First-principles data

Mg2YPd2 (space group I4/mmm) | HISS | N(E) within ~0.2 eV of EF: 0.423 states/eV per atom